Task: estimate the HSE06 hybrid DFT result for Tl3ClBr2 (space group P-3m1) (remark: without LO-TO splitting).
Answer: highest phonon wavenumber at q = 0 (without LO–TO splitting) 128 cm-1

Task: estimate the HSE06+D3 result for ordered In₀.₅Ga₀.₅Se (space group P3m1) (at 1 GPa) (remark: without LO-TO splitting).
Answer: highest phonon wavenumber at q = 0 (without LO–TO splitting) 277 cm-1